dissociative electron attachment to gas-phase Ir(SiH3)(CO)4 forming SiH3⁻ and Ir(CO)4 was studied in B2GP-PLYP-D3(BJ)//ωB97X-D3(BJ) (remark: not checked against measurements), where its thermodynamic threshold energy at 0 K equals 1.86 eV.
Within B2GP-PLYP-D3(BJ)//ωB97X-D3(BJ), the reaction ScCl3(CO)(g) + e⁻ → ScCl2(CO)⁺(g) + Cl⁻(g) + e⁻ (remark: not checked against measurements) is found to have a thermodynamic threshold energy at 0 K of 8.43 eV.